Task: estimate the HSE12s result for Sr2Pb4TeSe5 (C2, No. 5) (remark: doubtful: it includes the strain energy of another functional's geometry).
Answer: energy of mixing from SrPb2Te3 and SrPb2Se3 in the Immm structure 10.30 meV/atom